At the hybrid DFT (HSE06) level, polar Pca2₁ ZrO₂ with cation-site fractions of 3.12% Ca and 6.25% Ta (fully relaxed Zr₂₉Ta₂CaO₆₄ supercell, one special quasi-random structure) (remark: not checked against measurements) shows a cell parameter a of 5.269 angstrom, a unit-cell parameter b of 5.054 angstrom and a c-axis lattice constant of 5.084 angstrom. At the HSE06 (partly with r²SCAN force constants) + T-matrix and Boltzmann transport level, a Ga-for-Zn substitution (Ga_Zn) in zincite (zinc oxide) (defects of charge +1 at 1×10²⁰ cm⁻³, 300 K, single-mode relaxation time approximation, no scattering by free electrons or holes) (remark: the same calculation in r2SCAN missed its lab check on dopants that give free carriers; the defect's scattering is probably a little low) shows a frequency at which the cumulative κ_L reaches 50% of its total of 2.1 THz and a phonon MFP Λ at κ_cum/κ_L = 50% of 170 nm. At the ωB97M-V//ωB97X-D3(BJ) level, the gas-phase reaction CH3CH2SH + cyclo[OSiH2OSiH2OSiH2OSiH2] → CH3CH2SSiH2OSiH2OSiH2OSiH2OH (second reactant: a molecular model of a siloxane ring of four Si; surface modeled: silica) (remark: not checked against measurements) shows an activation enthalpy at 298 K relative to the separated reactants on the singlet surface of 127.5 kJ/mol. According to DFT (LDA), Y-doped ferroelectric orthorhombic ZrO₂ (Pca2_1, 12.5% of cation sites) with charge-compensating vacancies on 3.12% of the O sites and the dopants successively filling adjacent cation planes perpendicular to the a axis (σ = 0, Zr₂₈Y₄O₆₂ supercell) (remark: the polar phase is strongly distorted) has a cell parameter a of 5.190 angstrom, a unit-cell parameter b of 5.068 angstrom and a c-axis lattice constant of 5.068 angstrom. At the r²SCAN-D4//ωB97X-D3(BJ) level, the reactant complex (RC) for the abstraction ZnCl₂(g) + SiCl₃(g) → ZnCl(g) + SiCl₄(g) (spin-1/2 state) (remark: not checked against measurements) shows a relative enthalpy ΔH at 298 K (isolated reactants taken as zero) of -22.5 kJ/mol. According to hybrid DFT (HSE06), Ti on Si's site in beta-Si3N4 in P63/m (in its lowest form at each charge) (remark: the supercell may bias an open shell's anisotropy; not checked against measurements) has a ΔE_form at ε_vol = -1.5% (hydrostatic), q = -2, E_F at VBM of 280 meV, a ΔE_form at ε_vol = +1.5% (hydrostatic), q = -2, E_F at VBM of -285 meV, a strain-induced shift in formation energy under +2% in-plane biaxial strain on (001), q = -2, E_F = E_VBM of -496 meV, a strain-induced shift in formation energy for the lowest-energy defect orientation, uniaxial stress along [100], -1% strain, q = -2, E_F = E_VBM of -8 meV and a strain-induced shift in formation energy for the lowest-energy defect orientation, uniaxial stress along [100], +1% strain, q = -2, E_F = E_VBM of -166 meV. According to RPBE, an Al-for-Zr substitution (Al_Zr) in rock-salt zirconium nitride in Fm3̄m, no. 225 (remark: not checked against measurements) has an Ω_rel of -5.5 Å^3, a slope of the defect formation energy versus biaxial strain in the (001) plane (tensile positive) of 128 meV/% and a strain derivative of the defect formation energy under uniaxial tension along [100] of 53 meV/%. At the DFT (r2SCAN) level, interstitial B at the coherent twin boundary on (111) in Ir in Fm-3m (remark: not checked against measurements) shows a segregation energy at the lowest-energy site in the fault (negative = bound) of 0.213 eV and an E_seg at the most stable site near the fault, negative for binding of 0.053 eV. At the r²SCAN with semicore states level, an O atom (bonded to 2 In and 1 Ga at 1.85 to 2.12 Å) in amorphous indium gallium zinc oxide with an atomic ratio of In:Ga:Zn = 3:2:1 (quenched sample no. 2, free of defects) (remark: such values missed their lab check; a learned potential made the glass) shows a ¹⁷O NMR quadrupolar coupling parameter C_Q of 4.30 MHz. At the HSE06 on r²SCAN geometries level, a Zn atom (neighbours O at 1.96, 2.01 and 2.06 Å; nearest metal Zn at 2.63 Å; 1.77 Å from the defect) with the most spin in its sphere at an O vacancy (charge +1; the missing O was bonded to 3 Zn; nearest metals Zn at 1.7 Å, Zn at 1.8 Å, Zn at 2.1 Å, Zn at 2.9 Å and Zn at 3.2 Å) in amorphous In-Zn oxide (In:Zn = 1:2) (remark: not checked against measurements; a learned potential made the glass; it may ionize in a larger cell; the isotropic part lacks core polarization; this form is never the stable one in HSE06) shows a Fermi contact term a_iso for ⁶⁷Zn of 310 MHz, a zinc-67 principal hyperfine parameter A of smallest magnitude of 299 MHz, a principal ⁶⁷Zn hyperfine coupling constant of intermediate magnitude of 302 MHz and a ⁶⁷Zn hyperfine coupling A_zz (largest-magnitude principal value) of 330 MHz. According to DFT (r2SCAN), a Ti atom (bonded to 2 O at 1.88 to 1.90 Å and 5 N at 2.17 to 2.58 Å; 0.4 Å outside the electrode's outer plane) in a stack of TiN(001)/a-ZrO₂/TiN(001) stack with 5.2 extra O atoms per nm² (remark: one small model of the interface) has a Ti Bader charge (ground state) of 2.12 e. According to RPBE, an individual Au adatom on the (111) face of gold (remark: the same calculation in r2SCAN+rVV10 missed its lab check on barriers) has a hopping barrier along the easiest diffusion direction of 0.117 eV. At the r²SCAN + T-matrix and Boltzmann transport level, a Sc-for-In substitution (Sc_In) in cubic indium oxide (C2 site of the In sublattice, no net charge) (remark: this method missed its lab check) shows a defect concentration for a 10% reduction in lattice thermal conductivity at 300 K of 3.8e+20 cm⁻³. According to r²SCAN ΔSCF, the O-vacancy pair (O_N–Va_N) in sinoite (disilicon dinitride oxide) (charge -2, atom: Si with 2 O at 1.64 to 1.73 Å, 1 N at 1.93 Å and 2 Si at 2.29 to 2.36 Å, 1.6 Å from the defect) (remark: such values missed their lab check; the frozen core may make Si's shifts 10 to 20% too large) has a Si 2p core-level shift relative to the perfect crystal of -2.75 eV, an initial-state contribution to the Si 2p core-level shift relative to the perfect crystal of -2.23 eV and a core-hole screening component of the silicon 2p XPS chemical shift vs. the defect-free crystal of -0.52 eV. At the RPBE//rev-vdW-DF2 level, Mo(CO)2(NO) adsorbed on Mo(111) (remark: the same calculation in rev-vdW-DF2 missed its lab check) shows a ΔE_form, energy zero set by solid Mo and CH₄, H₂O, NH₃ and H₂ gases of 4.29 eV. At the r²SCAN on PBEsol geometries level, a random distribution of P on the Rh sublattice of rhodium (Rh) in Fm3̄m, no. 225 (2.9 defects per 100 lattice sites) shows a density of states at the Fermi level of 1.1 states/(eV atom).